LDA gives arsenic in the (001) face of silicon at +4 percent strain with the bromine chemical potential set to Δμ = −0.46 eV a surface energy of 0.687 J/m², a clearing potential of -1.13 eV, a mean surface stress of 0.319 N/m and a distance to a phase boundary of 0.65 eV.
LDA gives germanium in the (001) face of silicon at −2.3 percent strain with the antimony chemical potential set to Δμ = −0.25 eV a surface energy of 0.735 J/m², a clearing potential of -0.853 eV, a distance to a phase boundary of 0.60 eV and a segregation energy of -0.0518 eV.